4H-SiC, interstitial Si, 4H structure, net charge +4, C3v-symmetric geometry | r2SCAN meta-GGA | mean distance from Si to 4 C neighbours (for the defect's Si): 1.825 Å | net spin moment: 0 μB